{"compound": "La5Ni2Al3", "space_group": "Cmcm, #63", "method": "DFT-r2SCAN", "crystallographic density Dx [g/cm³]": 5.80, "energy relative to competing phases [meV per atom]": 3, "E_coh per atom [eV/atom]": 4.39, "density of states at the Fermi level [per eV per atom]": 0.84}
{"compound": "La2Pd3Au4", "space_group": "Cmcm, #63", "method": "DFT-r2SCAN", "crystallographic density Dx [g/cm³]": 12.83, "energy relative to competing phases [meV per atom]": -7, "E_coh per atom [eV/atom]": 4.54, "density of states at the Fermi level [per eV per atom]": 0.38}
{"compound": "In31VN32", "space_group": "Pm-3m, #221", "method": "DFT-r2SCAN", "crystallographic density Dx [g/cm³]": 8.41, "energy relative to competing phases [meV per atom]": 188, "E_coh per atom [eV/atom]": 3.58, "density of states at the Fermi level [per eV per atom]": 0.01}
{"compound": "Y11Al20MoO48", "space_group": "F222, #22", "method": "DFT-r2SCAN", "crystallographic density Dx [g/cm³]": 4.61, "energy relative to competing phases [meV per atom]": 27, "E_coh per atom [eV/atom]": 6.72}
{"compound": "AgCuCdSiS4", "space_group": "Pc, #7", "method": "DFT-r2SCAN", "crystallographic density Dx [g/cm³]": 4.43, "energy relative to competing phases [meV per atom]": 4, "E_coh per atom [eV/atom]": 3.64}
{"compound": "NiZr(BO3)2", "space_group": "R-3, #148", "method": "r²SCAN+U", "crystallographic density Dx [g/cm³]": 4.55, "energy relative to competing phases [meV per atom]": 13}
{"compound": "Bi7TiSb24S48", "space_group": "Cm, #8", "method": "r²SCAN+rVV10", "crystallographic density Dx [g/cm³]": 5.01, "energy relative to competing phases [meV per atom]": 37, "E_coh per atom [eV/atom]": 3.32}
{"compound": "LaNb7O12", "space_group": "P2_1/c, #14", "method": "DFT-r2SCAN", "crystallographic density Dx [g/cm³]": 6.53, "energy relative to competing phases [meV per atom]": -7, "E_coh per atom [eV/atom]": 6.95}
{"compound": "Zr4ON4", "space_group": "C2/m", "method": "DFT-r2SCAN", "crystallographic density Dx [g/cm³]": 6.09, "E_coh per atom [eV/atom]": 7.00, "density of states at the Fermi level [per eV per atom]": 0.284}
{"compound": "MgIn2S4", "space_group": "P4_122, #91", "method": "r²SCAN+rVV10", "crystallographic density Dx [g/cm³]": 4.12, "energy relative to competing phases [meV per atom]": -6, "E_coh per atom [eV/atom]": 3.81, "experimental value": "MgIn2S4 (spinel, Fd-3m): density = 4.132 g/cm³ (X-ray density)"}
{"compound": "Y11NiAl20O48", "space_group": "F222, #22", "method": "DFT-r2SCAN", "crystallographic density Dx [g/cm³]": 4.53}
{"compound": "LiLaSb", "space_group": "P4/nmm, #129", "method": "optB88-vdW", "crystallographic density Dx [g/cm³]": 5.71, "energy relative to competing phases [meV per atom]": -16, "density of states at the Fermi level [per eV per atom]": 0.52}
{"compound": "zircon-type ZrSiO4", "method": "DFT-r2SCAN", "crystallographic density Dx [g/cm³]": 4.63, "energy relative to competing phases [meV per atom]": -40, "E_coh per atom [eV/atom]": 7.04, "experimental value": "density = 4.68 g/cm³ (zircon, 298 K, approximate)"}
{"compound": "Cu2MgSiTe3Se", "space_group": "Cm, #8", "method": "r²SCAN+rVV10", "crystallographic density Dx [g/cm³]": 5.15, "energy relative to competing phases [meV per atom]": 69, "E_coh per atom [eV/atom]": 3.52}
{"compound": "Ag3AsSe4", "space_group": "I-42m, #121", "method": "DFT-r2SCAN", "crystallographic density Dx [g/cm³]": 5.67, "energy relative to competing phases [meV per atom]": 35, "E_coh per atom [eV/atom]": 2.80, "density of states at the Fermi level [per eV per atom]": 0.00}
{"compound": "Pb31GeSe32", "space_group": "R3m, #160", "method": "r²SCAN+rVV10", "crystallographic density Dx [g/cm³]": 8.09, "energy relative to competing phases [meV per atom]": 6, "E_coh per atom [eV/atom]": 3.55}